Calculated properties

Cs2Rb2ZnBi2 in R-3m by r2SCAN+rVV10 -> mean on-site force constant Φ_ii of Cs 20 N/m, mean on-site force constant Φ_ii of Rb 17 N/m, mean on-site force constant Φ_ii of Zn 87 N/m, mean on-site force constant Φ_ii of Bi 63 N/m